Relaxed structures from a DFT study of these cases:
- an S vacancy with added Cl near the interface of amorphous SiO2 on monolayer MoS2
- an S vacancy near the interface of amorphous SiO2 on monolayer MoS2

They can include metastable forms and reference structures, such as a clean host or a free molecule. Learned potentials proposed many of the starting structures, and made any amorphous part.

A periodic cell (ClH8Mo16O86S31Si41, charge -1), relaxed in r2SCAN+rVV10:
183
Lattice="12.6898 0 0 0 10.9897 0 0 0 22.2049" pbc="T T T"
S 0.841 5.576 1.417
S 4.08 5.567 1.418
S 0.872 0.086 1.541
S 4.041 0.086 1.535
S 7.215 0.057 1.503
S 10.392 0.05 1.504
S 2.46 2.77 1.534
S 5.598 2.763 1.532
S 8.808 2.778 1.519
S 12.016 2.762 1.531
S 7.223 5.522 1.492
S 10.396 5.527 1.494
S 2.466 8.309 1.503
S 5.646 8.3 1.475
S 8.808 8.302 1.49
S 11.955 8.294 1.485
Mo 2.46 4.679 2.885
Mo 5.613 4.631 3.032
Mo 12.002 4.635 3.03
Mo 0.86 7.369 3.024
Mo 4.06 7.365 3.016
Mo 7.226 7.367 3.033
Mo 10.387 7.369 3.041
Mo 0.915 1.882 3.139
Mo 4.009 1.88 3.136
Mo 7.213 1.869 3.077
Mo 10.401 1.866 3.077
Mo 8.811 4.621 3.055
Mo 2.46 10.12 3.072
Mo 5.642 10.11 3.054
Mo 8.798 10.118 3.055
Mo 11.966 10.101 3.058
S 4.062 0.006 4.624
S 7.216 0.035 4.624
S 10.381 0.022 4.606
S 5.637 2.818 4.632
S 8.809 2.793 4.621
S 11.98 2.825 4.618
S 0.928 5.505 4.559
S 3.994 5.504 4.556
S 7.206 5.536 4.592
S 10.413 5.539 4.592
S 2.463 8.259 4.586
S 5.636 8.256 4.585
S 8.798 8.276 4.6
S 11.976 8.259 4.609
S 0.854 10.988 4.633
Cl 2.469 2.458 5.055
H 4.999 8.879 6.675
H 11.073 6.437 6.764
O 11.009 1.377 7.166
H 10.903 0.463 7.448
O 4.662 9.438 7.388
O 10.932 3.943 7.692
O 10.97 6.602 7.714
H 10.277 8.34 7.74
O 9.749 9.154 7.819
O 0.594 2.695 7.915
O 7.234 9.878 8.045
Si 11.651 2.546 8.056
Si 5.676 10.078 8.455
Si 10.793 5.26 8.624
O 5.264 0.64 8.675
Si 8.445 9.075 8.766
O 3.085 2.153 8.867
O 8.02 7.551 9.117
Si 1.528 2.341 9.2
O 9.316 5.273 9.294
O 5.504 3.114 9.446
Si 4.55 1.818 9.493
O 6.591 5.412 9.498
O 11.389 2.257 9.658
O 11.968 5.203 9.739
O 0.925 0.929 9.802
Si 8.018 6.105 9.805
O 5.546 9.338 9.891
O 8.748 9.783 10.191
O 1.283 3.5 10.332
Si 5.518 4.492 10.278
O 4.022 5.09 10.27
O 1.639 6.091 10.447
O 11.203 10.753 10.445
Si 12.139 1.083 10.485
Si 0.556 4.909 10.673
O 3.739 7.617 10.691
Si 3.132 6.184 11.043
O 4.401 1.512 11.082
Si 4.544 8.934 11.065
Si 9.706 10.69 11.079
O 9.11 1.22 11.154
O 3.45 10.102 11.322
O 8.081 6.079 11.43
O 5.855 4.349 11.869
O 12.432 1.484 12.032
O 10.533 5.993 12
Si 3.743 0.485 12.132
O 9.126 3.663 12.191
O 0.158 5.003 12.265
O 6.969 2.123 12.41
Si 8.593 2.142 12.382
Si 9.122 5.289 12.369
O 5.454 8.729 12.399
O 0.73 10.08 12.522
O 9.758 10.104 12.599
O 2.368 1.135 12.672
O 3.113 5.963 12.663
O 12.513 7.616 12.755
Si 0.839 0.671 12.901
Si 11.867 6.139 12.897
Si 6.046 3.282 13.059
O 4.776 0.082 13.325
Si 0.682 8.774 13.47
O 7.309 10.333 13.518
Si 5.788 9.82 13.555
O 9.052 1.351 13.744
O 4.643 2.772 13.7
O 2.2 8.227 13.701
Si 8.854 10.715 13.812
O 8.855 5.592 13.925
Si 2.773 6.743 14.04
O 6.868 3.886 14.33
O 0.462 0.877 14.45
O 11.4 5.994 14.447
O 1.6 6.016 14.921
O 4.14 6.848 14.92
O 0.048 9.28 14.891
O 5.554 9.111 14.979
Si 9.896 6.047 15.07
Si 4.048 2.838 15.213
O 2.81 3.843 15.221
O 9.331 10.107 15.212
O 9.321 7.487 15.525
Si 0.265 10.733 15.589
O 3.54 1.392 15.718
Si 6.758 3.661 15.933
Si 4.82 7.974 15.86
Si 1.804 4.822 16.006
O 5.185 3.405 16.229
O 9.914 5.004 16.303
Si 9.239 8.907 16.287
O 7.598 2.348 16.41
O 11.736 0.232 16.484
O 0.502 3.949 16.473
O 1.613 10.702 16.475
O 3.664 8.706 16.725
O 7.354 4.912 16.782
O 5.92 7.397 16.921
Si 2.663 0.841 16.961
O 7.857 9.128 17.129
O 10.528 8.927 17.24
O 2.45 5.427 17.368
Si 8.829 4.924 17.505
O 9.592 1.119 17.607
O 1.88 2.054 17.683
Si 8.352 2.11 17.841
Si 11.152 0.833 17.859
Si 0.602 3.051 17.85
O 3.645 0.098 18.001
Si 6.665 8.404 17.983
Si 3.851 9.484 18.141
O 11.964 2.201 18.191
O 8.944 3.545 18.337
O 9.131 6.185 18.436
O 5.44 9.34 18.546
O 12.669 8.51 18.696
Si 11.152 9.084 18.724
H 6.795 0.798 18.827
O 7.333 1.58 18.972
Si 2.103 5.244 18.965
O 11.261 10.69 19.021
O 0.961 4.074 19.051
O 2.714 8.902 19.118
O 7.39 7.82 19.302
O 1.543 6.615 19.563
Si 1.309 8.211 19.598
Si 8.873 7.224 19.657
O 10.096 8.307 19.688
H 3.749 3.966 19.818
O 3.428 4.87 19.805
O 0.916 8.78 21.043
O 8.875 6.503 21.082
H 8.079 6.151 21.496
H 1.543 8.696 21.778

A periodic cell (ClH8Mo16O86S31Si41, net moment 1 μB), relaxed in r2SCAN+rVV10:
183
Lattice="12.6898 0 0 0 10.9897 0 0 0 22.2049" pbc="T T T"
S 7.138 0.023 1.541
S 10.316 0.008 1.521
S 8.722 2.765 1.523
S 11.879 2.781 1.492
S 7.137 5.507 1.544
S 10.329 5.513 1.536
S 11.905 8.24 1.544
S 8.736 8.266 1.535
S 0.799 10.974 1.509
S 3.978 0.05 1.571
S 2.391 2.78 1.612
S 5.544 2.76 1.562
S 0.836 5.518 1.568
S 3.956 5.514 1.573
S 2.404 8.267 1.589
S 5.558 8.271 1.552
Mo 0.743 1.819 3.01
Mo 3.997 1.86 3.148
Mo 7.156 1.854 3.102
Mo 10.313 1.852 3.07
Mo 5.558 4.599 3.115
Mo 8.739 4.591 3.087
Mo 11.913 4.603 3.09
Mo 0.801 7.349 3.121
Mo 3.987 7.348 3.124
Mo 7.158 7.346 3.09
Mo 10.314 7.341 3.095
Mo 2.392 10.113 3.119
Mo 5.564 10.106 3.114
Mo 8.729 10.09 3.087
Mo 11.904 10.081 3.083
Mo 2.402 4.622 3.159
S 0.785 0.043 4.643
S 10.313 0.015 4.619
S 8.753 2.764 4.649
S 11.916 2.763 4.607
S 10.318 5.506 4.642
S 3.981 0.022 4.676
S 7.161 0.024 4.661
S 5.602 2.772 4.677
S 0.779 5.526 4.68
S 4.001 5.54 4.69
S 7.164 5.515 4.652
S 2.391 8.278 4.676
S 5.589 8.262 4.651
S 8.733 8.261 4.651
S 11.891 8.267 4.661
Cl 2.517 2.842 4.896
H 4.849 8.729 6.901
O 11.137 1.37 7.136
H 11.825 6.711 7.223
O 4.605 9.517 7.397
H 10.808 0.547 7.512
O 10.991 3.972 7.672
H 10.245 8.354 7.698
O 9.708 9.164 7.748
O 11.042 6.654 7.782
O 0.646 2.738 7.916
Si 11.703 2.57 8.049
O 7.202 9.862 8.003
Si 5.665 10.096 8.469
Si 10.848 5.272 8.637
O 5.288 0.662 8.677
Si 8.429 9.09 8.735
O 3.114 2.158 8.855
O 8.026 7.568 9.107
Si 1.561 2.344 9.21
O 9.35 5.316 9.235
O 5.529 3.131 9.442
Si 4.574 1.839 9.503
O 6.631 5.414 9.483
O 11.408 2.258 9.633
O 0.937 0.927 9.772
O 12.01 5.149 9.754
Si 8.05 6.12 9.792
O 5.563 9.337 9.891
O 8.745 9.83 10.135
Si 5.553 4.509 10.278
O 4.063 5.12 10.255
O 1.326 3.479 10.363
O 1.666 6.075 10.439
O 11.206 10.756 10.416
Si 12.153 1.078 10.464
Si 0.596 4.887 10.703
O 3.736 7.641 10.678
Si 3.158 6.197 11.037
O 9.128 1.239 11.137
O 4.415 1.539 11.087
Si 4.55 8.949 11.07
Si 9.708 10.705 11.054
O 3.468 10.129 11.308
O 8.13 6.083 11.411
O 5.887 4.368 11.866
O 12.444 1.481 12.008
O 10.575 5.982 11.996
Si 3.755 0.506 12.134
O 9.154 3.669 12.188
O 0.198 4.999 12.288
O 6.991 2.138 12.407
Si 8.615 2.15 12.376
Si 9.159 5.293 12.367
O 5.455 8.741 12.404
O 0.749 10.084 12.511
O 9.743 10.099 12.563
O 2.375 1.15 12.666
O 3.144 5.973 12.653
O 12.544 7.616 12.748
Si 0.848 0.676 12.89
Si 11.9 6.141 12.907
Si 6.074 3.3 13.059
O 4.786 0.099 13.323
Si 0.705 8.78 13.462
O 7.314 10.335 13.531
Si 5.789 9.832 13.563
O 9.074 1.345 13.729
O 4.669 2.79 13.696
O 2.227 8.237 13.69
Si 8.864 10.711 13.797
O 8.883 5.607 13.918
Si 2.793 6.75 14.03
O 6.894 3.904 14.331
O 0.459 0.884 14.435
O 11.422 6.008 14.454
O 1.611 6.02 14.894
O 4.152 6.848 14.92
O 0.068 9.284 14.881
O 5.537 9.129 14.986
Si 9.916 6.054 15.073
Si 4.071 2.854 15.208
O 2.823 3.845 15.209
O 9.365 10.101 15.189
O 9.335 7.487 15.54
Si 0.286 10.738 15.577
O 3.579 1.404 15.718
Si 6.778 3.679 15.933
Si 4.823 7.976 15.863
Si 1.813 4.828 15.982
O 5.201 3.433 16.228
O 9.933 5.008 16.305
Si 9.254 8.918 16.28
O 7.61 2.359 16.406
O 1.647 10.708 16.442
O 11.769 0.228 16.494
O 0.515 3.955 16.46
O 3.665 8.687 16.744
O 7.376 4.923 16.792
Si 2.687 0.846 16.946
O 5.938 7.406 16.913
O 7.867 9.15 17.112
O 10.533 8.939 17.249
O 2.462 5.446 17.339
Si 8.853 4.924 17.509
O 9.616 1.125 17.59
O 1.897 2.056 17.666
Si 8.372 2.111 17.829
Si 0.622 3.057 17.836
Si 11.173 0.843 17.855
O 3.655 0.098 17.997
Si 6.68 8.418 17.966
Si 3.861 9.485 18.145
O 11.984 2.212 18.191
O 8.961 3.542 18.34
O 9.162 6.17 18.462
O 5.453 9.343 18.547
O 12.682 8.524 18.709
Si 11.165 9.101 18.726
H 6.789 0.813 18.779
Si 2.127 5.26 18.933
O 7.355 1.567 18.961
O 0.992 4.084 19.033
O 11.273 10.706 19.028
O 2.728 8.915 19.143
O 7.415 7.83 19.28
H 3.965 4.118 19.512
O 1.556 6.615 19.565
Si 8.895 7.24 19.649
Si 1.323 8.211 19.599
O 10.118 8.318 19.702
O 3.466 4.898 19.763
O 8.86 6.558 21.106
O 0.928 8.748 21.065
H 8.075 6.078 21.383
H 1.585 8.679 21.77

A periodic cell (ClH8Mo16O86S31Si41, net moment 1 μB), relaxed in r2SCAN+rVV10:
183
Lattice="12.6898 0 0 0 10.9897 0 0 0 22.2049" pbc="T T T"
S 5.623 2.769 1.444
S 0.817 0.035 1.52
S 7.177 0.003 1.473
S 10.351 0.006 1.49
S 11.95 2.749 1.505
S 8.779 2.755 1.474
S 0.847 5.512 1.516
S 3.974 5.497 1.514
S 7.172 5.495 1.489
S 10.363 5.503 1.495
S 5.585 8.235 1.484
S 2.417 8.256 1.536
S 8.768 8.256 1.488
S 11.927 8.256 1.51
S 3.999 10.969 1.451
S 2.41 2.767 1.556
Mo 4.066 1.814 2.956
Mo 7.185 1.844 3.023
Mo 10.343 1.84 3.05
Mo 5.585 4.582 3.043
Mo 8.768 4.581 3.039
Mo 7.184 7.331 3.036
Mo 5.585 10.078 3.027
Mo 8.756 10.079 3.039
Mo 0.807 1.845 3.094
Mo 2.401 4.612 3.101
Mo 11.938 4.593 3.057
Mo 0.82 7.344 3.073
Mo 4.006 7.333 3.063
Mo 10.341 7.335 3.054
Mo 2.411 10.102 3.063
Mo 11.924 10.087 3.066
S 0.818 0.004 4.629
S 4.014 0.044 4.576
S 7.166 0.014 4.584
S 10.32 0.003 4.598
S 5.585 2.741 4.579
S 8.753 2.753 4.599
S 11.9 2.772 4.605
S 0.803 5.532 4.637
S 4.022 5.511 4.621
S 7.178 5.497 4.593
S 10.337 5.5 4.604
S 2.42 8.268 4.621
S 5.606 8.252 4.588
S 8.751 8.251 4.604
S 11.914 8.256 4.623
Cl 2.295 2.829 4.832
H 4.865 8.823 6.8
O 11.168 1.354 7.118
H 11.852 6.714 7.286
O 4.62 9.592 7.324
H 10.783 0.552 7.489
O 10.983 3.955 7.671
H 10.241 8.359 7.71
O 11.039 6.638 7.797
O 9.705 9.169 7.756
O 0.645 2.731 7.927
Si 11.703 2.557 8.049
O 7.2 9.862 8.009
Si 5.656 10.096 8.454
Si 10.836 5.251 8.643
O 5.3 0.656 8.735
Si 8.424 9.087 8.741
O 3.108 2.135 8.871
O 8.035 7.559 9.098
Si 1.554 2.324 9.221
O 9.336 5.295 9.233
O 5.509 3.146 9.445
Si 4.57 1.844 9.53
O 6.621 5.419 9.49
O 11.393 2.232 9.625
O 0.924 0.905 9.77
O 11.995 5.114 9.762
Si 8.046 6.115 9.793
O 5.509 9.262 9.828
O 8.728 9.818 10.148
Si 5.541 4.52 10.289
O 4.059 5.148 10.263
O 1.316 3.452 10.379
O 1.644 6.049 10.441
O 11.191 10.737 10.418
Si 12.14 1.056 10.462
Si 0.581 4.86 10.714
O 3.658 7.661 10.728
O 9.118 1.232 11.14
O 4.411 1.579 11.12
Si 3.127 6.194 11.056
Si 4.524 8.953 11.053
Si 9.694 10.696 11.062
O 3.48 10.168 11.28
O 8.129 6.082 11.411
O 5.874 4.37 11.876
O 12.431 1.464 12.004
O 10.572 5.983 11.995
Si 3.75 0.523 12.145
O 9.15 3.667 12.184
O 0.184 4.98 12.298
O 6.982 2.141 12.407
Si 8.607 2.149 12.378
Si 9.156 5.291 12.368
O 5.458 8.762 12.37
O 0.754 10.074 12.514
O 9.735 10.096 12.573
O 2.362 1.151 12.673
O 3.108 5.946 12.667
O 12.552 7.605 12.745
Si 0.837 0.667 12.893
Si 11.896 6.136 12.908
Si 6.065 3.3 13.068
O 4.769 0.094 13.336
Si 0.706 8.771 13.467
O 7.304 10.346 13.525
Si 5.783 9.831 13.552
O 9.066 1.348 13.731
O 4.662 2.792 13.712
O 2.226 8.225 13.701
Si 8.854 10.715 13.802
O 8.882 5.603 13.919
Si 2.781 6.735 14.044
O 6.896 3.898 14.335
O 0.438 0.877 14.434
O 11.419 6.014 14.454
O 1.606 6.021 14.931
O 4.155 6.827 14.913
O 0.061 9.276 14.882
O 5.543 9.102 14.962
Si 9.914 6.055 15.074
Si 4.071 2.86 15.229
O 2.82 3.848 15.237
O 9.348 10.104 15.195
O 9.328 7.488 15.538
Si 0.286 10.73 15.579
O 3.586 1.409 15.742
Si 4.827 7.96 15.85
Si 6.778 3.68 15.94
Si 1.815 4.83 16.018
O 5.204 3.447 16.234
O 9.943 5.007 16.303
Si 9.238 8.916 16.281
O 7.598 2.353 16.417
O 1.659 10.699 16.425
O 11.782 0.217 16.513
O 0.518 3.958 16.496
O 3.667 8.679 16.722
O 7.39 4.923 16.789
O 5.936 7.391 16.903
Si 2.685 0.838 16.957
O 7.852 9.142 17.114
O 10.514 8.94 17.253
O 2.462 5.451 17.377
Si 8.865 4.916 17.507
O 9.618 1.124 17.58
O 1.875 2.029 17.68
Si 8.372 2.104 17.833
Si 11.171 0.841 17.864
Si 0.62 3.047 17.863
O 3.643 0.072 18.007
Si 6.67 8.401 17.966
Si 3.852 9.459 18.134
O 11.975 2.209 18.212
O 8.974 3.535 18.336
O 9.176 6.163 18.46
O 5.436 9.31 18.552
H 6.674 0.931 18.748
O 12.661 8.518 18.703
Si 11.146 9.101 18.729
O 7.38 1.541 18.974
Si 2.112 5.256 18.961
O 11.259 10.703 19.039
O 0.988 4.071 19.066
O 2.716 8.866 19.118
O 7.409 7.806 19.276
O 1.495 6.599 19.599
Si 8.893 7.228 19.644
Si 1.299 8.203 19.591
O 3.497 4.854 19.692
O 10.105 8.317 19.71
H 3.523 4.833 20.651
O 0.925 8.788 21.047
O 8.86 6.539 21.1
H 8.098 6.006 21.344
H 1.606 8.758 21.73

A periodic cell (ClH8Mo16O86S31Si41, charge -1, net moment 2 μB), relaxed in r2SCAN+rVV10:
183
Lattice="12.6898 0 0 0 10.9897 0 0 0 22.2049" pbc="T T T"
S 8.688 2.672 1.539
S 11.853 2.68 1.512
S 0.757 5.439 1.524
S 3.957 5.417 1.533
S 10.285 5.413 1.548
S 5.534 8.172 1.547
S 11.86 8.151 1.543
S 0.77 10.886 1.522
S 7.109 10.916 1.55
S 10.284 10.908 1.537
S 2.365 2.673 1.609
S 5.511 2.655 1.578
S 7.104 5.403 1.55
S 2.366 8.168 1.574
S 8.698 8.166 1.558
S 3.946 10.937 1.576
Mo 0.723 1.727 3.036
Mo 7.122 1.751 3.113
Mo 10.284 1.761 3.082
Mo 5.533 4.493 3.12
Mo 8.698 4.501 3.102
Mo 11.874 4.508 3.097
Mo 2.335 4.557 3.06
Mo 0.758 7.246 3.104
Mo 3.955 7.244 3.098
Mo 7.116 7.238 3.101
Mo 10.284 7.243 3.106
Mo 2.361 10.003 3.118
Mo 5.535 9.999 3.116
Mo 8.695 9.998 3.101
Mo 11.875 9.981 3.087
Mo 3.964 1.745 3.168
S 11.891 2.675 4.629
S 0.758 10.924 4.648
S 10.292 10.91 4.629
S 5.567 2.671 4.686
S 8.716 2.669 4.659
S 0.758 5.414 4.67
S 3.927 5.415 4.651
S 7.12 5.414 4.668
S 10.285 5.412 4.653
S 2.359 8.158 4.656
S 5.537 8.151 4.652
S 8.693 8.16 4.654
S 11.869 8.162 4.663
S 3.953 10.891 4.681
S 7.124 10.911 4.671
Cl 2.508 2.596 5.034
H 11 1.063 6.51
H 4.89 8.773 6.811
H 11.722 6.668 7.05
O 11.017 1.29 7.445
O 4.579 9.407 7.468
H 10.181 8.239 7.636
O 9.626 9.038 7.641
O 10.957 3.997 7.699
O 11.036 6.668 7.729
O 0.611 2.755 7.907
O 7.175 9.869 7.979
Si 11.67 2.599 8.09
Si 5.646 10.094 8.459
O 5.245 0.665 8.611
Si 10.846 5.321 8.627
Si 8.411 9.085 8.684
O 3.104 2.2 8.824
Si 1.553 2.387 9.185
O 7.947 7.603 9.16
O 9.364 5.393 9.263
O 5.533 3.117 9.436
Si 4.557 1.838 9.459
O 6.643 5.395 9.492
O 11.44 2.359 9.702
O 12.026 5.236 9.734
O 0.952 0.981 9.791
Si 8.035 6.149 9.814
O 5.581 9.433 9.936
O 8.795 9.861 10.048
O 1.344 3.544 10.325
Si 5.555 4.494 10.271
O 4.063 5.103 10.253
O 1.69 6.132 10.437
O 11.236 10.809 10.434
Si 12.167 1.136 10.479
Si 0.61 4.945 10.673
O 3.82 7.628 10.666
O 4.397 1.508 11.039
Si 3.187 6.208 11.029
Si 9.718 10.734 10.999
O 9.114 1.259 11.104
Si 4.576 8.961 11.085
O 3.45 10.097 11.349
O 8.113 6.096 11.436
O 5.886 4.36 11.862
O 12.465 1.521 12.03
O 10.569 5.995 11.997
Si 3.755 0.502 12.119
O 9.147 3.682 12.181
O 0.21 5.038 12.262
O 6.994 2.136 12.409
Si 8.618 2.157 12.355
Si 9.155 5.304 12.373
O 5.475 8.75 12.425
O 0.752 10.107 12.516
O 9.718 10.103 12.505
O 3.161 5.988 12.647
O 2.392 1.161 12.672
O 12.531 7.643 12.746
Si 0.861 0.698 12.896
Si 11.902 6.16 12.893
Si 6.081 3.302 13.059
O 4.809 0.128 13.3
Si 0.707 8.797 13.458
Si 5.797 9.857 13.57
O 7.324 10.347 13.56
O 9.097 1.35 13.699
O 4.676 2.8 13.698
O 2.225 8.244 13.68
Si 8.885 10.717 13.764
O 8.9 5.606 13.931
Si 2.806 6.764 14.023
O 6.907 3.913 14.323
O 0.484 0.9 14.445
O 11.443 6.009 14.445
O 1.637 6.033 14.904
O 4.17 6.872 14.905
O 0.08 9.297 14.883
O 5.507 9.181 14.998
Si 9.942 6.057 15.077
O 9.428 10.103 15.14
Si 4.087 2.868 15.214
O 2.83 3.849 15.211
O 9.372 7.497 15.539
Si 0.318 10.747 15.581
O 3.611 1.418 15.735
Si 6.792 3.696 15.928
Si 4.83 7.996 15.861
Si 1.84 4.843 15.994
O 5.215 3.467 16.218
O 9.965 5.015 16.309
Si 9.285 8.942 16.252
O 7.603 2.362 16.398
O 1.692 10.701 16.424
O 11.82 0.248 16.512
O 0.537 3.982 16.476
O 7.41 4.934 16.778
O 3.667 8.669 16.763
O 5.97 7.431 16.883
Si 2.708 0.851 16.952
O 7.881 9.192 17.048
O 10.549 8.976 17.238
O 2.5 5.455 17.349
O 9.642 1.142 17.542
Si 8.879 4.92 17.511
O 1.885 2.044 17.657
Si 8.383 2.103 17.81
Si 0.64 3.074 17.847
Si 11.192 0.873 17.853
Si 6.715 8.453 17.93
O 3.669 0.097 18.004
O 11.988 2.247 18.197
Si 3.878 9.484 18.153
O 8.979 3.53 18.323
O 9.197 6.157 18.47
O 5.476 9.354 18.526
H 6.667 0.932 18.706
O 0.016 8.576 18.686
Si 11.182 9.137 18.716
O 7.4 1.506 18.94
Si 2.149 5.279 18.937
O 1.021 4.096 19.043
O 11.277 10.74 19.03
O 7.474 7.879 19.228
O 2.75 8.914 19.16
O 1.528 6.629 19.547
Si 8.926 7.247 19.631
Si 1.327 8.231 19.598
O 3.531 4.881 19.668
O 10.142 8.344 19.684
H 3.587 4.9 20.627
O 8.823 6.472 21.028
O 0.914 8.764 21.056
H 8.851 6.991 21.843
H 1.529 8.661 21.795

A periodic cell (ClH8Mo16O86S31Si41, charge -3), relaxed in r2SCAN+rVV10:
183
Lattice="12.6898 0 0 0 10.9897 0 0 0 22.2049" pbc="T T T"
S 2.716 3.99 1.147
S 4.308 1.206 1.161
S 1.118 1.299 1.231
S 7.478 1.254 1.237
S 5.924 4.001 1.185
S 12.204 4.005 1.218
S 4.24 6.699 1.23
S 1.097 6.752 1.217
S 2.693 9.472 1.24
S 5.873 9.466 1.24
S 10.653 1.275 1.274
S 9.066 4.001 1.275
S 7.44 6.752 1.289
S 10.609 6.777 1.26
S 9.051 9.503 1.26
S 12.215 9.518 1.268
Mo 4.308 3.054 2.632
Mo 1.14 3.226 2.747
Mo 2.573 5.742 2.744
Mo 2.729 0.349 2.755
Mo 5.866 0.332 2.766
Mo 9.051 0.345 2.806
Mo 12.248 0.364 2.808
Mo 7.462 3.088 2.795
Mo 10.652 3.111 2.828
Mo 5.85 5.789 2.785
Mo 9.039 5.837 2.827
Mo 12.207 5.844 2.785
Mo 4.265 8.54 2.778
Mo 1.106 8.564 2.803
Mo 7.461 8.582 2.816
Mo 10.634 8.602 2.826
S 4.26 1.328 4.297
S 7.439 1.253 4.344
S 1.195 1.372 4.305
S 5.771 3.962 4.312
S 4.192 6.639 4.306
S 2.7 9.502 4.325
S 5.846 9.487 4.323
S 10.656 1.265 4.354
S 9.039 4.007 4.384
S 12.296 4.055 4.38
S 1.103 6.676 4.373
S 7.417 6.735 4.363
S 10.635 6.758 4.365
S 9.04 9.513 4.373
S 12.244 9.513 4.376
H 4.917 9.649 6.24
H 10.497 0.796 6.585
H 11.35 6.065 6.878
O 4.486 9.749 7.102
O 10.509 0.893 7.546
O 9.257 8.383 7.543
H 9.871 7.626 7.574
O 10.832 6.181 7.684
O 10.72 3.538 7.828
Cl 2.312 3.866 7.806
O 0.254 2.07 7.85
O 6.943 9.397 8.116
Si 11.368 2.091 8.197
Si 5.392 9.727 8.419
Si 10.675 4.899 8.681
Si 8.204 8.597 8.726
O 3.009 1.461 9.015
Si 1.487 2.124 8.987
O 5.305 0.148 9.203
O 9.216 5.045 9.379
O 7.691 7.198 9.374
O 4.809 8.581 9.419
O 5.329 2.699 9.639
Si 4.417 1.373 9.748
O 6.502 4.913 9.661
O 0.856 0.668 9.775
O 11.229 1.922 9.826
O 11.875 4.915 9.767
Si 7.861 5.725 9.951
O 8.805 9.422 9.979
O 1.118 3.106 10.312
Si 12.14 0.757 10.514
Si 5.412 4.054 10.485
O 3.978 4.764 10.544
O 11.199 10.408 10.494
O 1.559 5.728 10.583
Si 0.468 4.522 10.665
Si 4.38 8.567 10.955
Si 9.668 10.295 10.984
O 8.96 0.775 11.144
Si 2.99 5.754 11.313
O 3.599 7.227 11.3
O 3.379 9.785 11.329
O 4.267 1.233 11.375
O 7.941 5.653 11.575
O 5.706 8.691 11.906
O 12.412 1.055 12.104
O 5.788 3.867 12.077
O 10.399 5.554 12.068
O 9.008 3.211 12.226
Si 3.654 0.069 12.293
O 0.037 4.565 12.266
Si 8.521 1.672 12.411
Si 9.005 4.829 12.445
O 9.641 9.62 12.483
O 6.901 1.627 12.567
O 0.651 9.604 12.667
O 2.29 0.626 12.939
O 2.823 5.361 12.896
Si 11.758 5.672 12.926
O 12.361 7.175 12.873
Si 0.736 0.208 13.012
Si 5.98 2.774 13.242
Si 5.825 9.37 13.374
O 4.698 10.54 13.442
Si 0.542 8.306 13.615
O 7.293 9.948 13.641
O 9.099 0.876 13.731
Si 8.873 10.242 13.77
O 4.584 2.286 13.93
O 2.019 7.688 13.918
O 8.757 5.095 14.012
Si 2.567 6.195 14.252
O 0.274 0.429 14.544
O 6.836 3.325 14.526
O 11.333 5.443 14.479
O 5.577 8.251 14.506
O 12.583 8.841 15.025
Si 9.847 5.512 15.12
O 3.969 6.269 15.075
O 9.431 9.576 15.123
O 1.441 5.51 15.219
Si 3.987 2.37 15.439
O 2.751 3.381 15.477
O 9.34 6.968 15.604
Si 4.836 7.479 15.699
Si 0.125 10.307 15.699
O 3.462 0.933 15.951
Si 6.714 3.137 16.13
Si 1.723 4.32 16.282
O 9.87 4.421 16.309
Si 9.237 8.441 16.256
O 5.14 2.927 16.439
O 3.842 8.509 16.461
O 1.482 10.267 16.576
O 11.624 10.83 16.621
O 7.532 1.826 16.661
O 0.43 3.433 16.743
O 5.924 6.952 16.797
O 7.341 4.4 16.943
O 7.803 8.716 16.989
Si 2.549 0.35 17.151
O 10.453 8.503 17.298
Si 8.857 4.406 17.569
O 2.37 4.917 17.65
O 9.509 0.579 17.91
O 1.781 1.53 17.937
Si 6.66 7.949 17.877
Si 3.858 8.954 18.026
Si 11.092 0.338 18.055
Si 8.314 1.639 18.079
Si 0.523 2.544 18.123
O 3.49 10.521 18.171
O 11.874 1.704 18.446
O 9.258 5.71 18.394
O 9.008 3.068 18.456
O 5.413 8.797 18.507
O 12.626 7.925 18.651
O 2.73 8.075 18.777
Si 11.137 8.561 18.761
O 11.302 10.141 19.142
O 7.229 1.163 19.169
Si 2.005 4.746 19.241
O 7.442 7.352 19.152
O 0.858 3.575 19.32
Si 1.315 7.707 19.514
Si 8.875 6.71 19.602
O 10.091 7.797 19.741
O 1.385 6.119 19.819
O 3.356 4.325 20.004
H 7.425 1.166 20.11
O 1.094 8.657 20.783
O 8.71 5.807 20.9
H 3.314 4.226 20.968
H 1.763 8.81 21.468
H 8.261 6.146 21.695
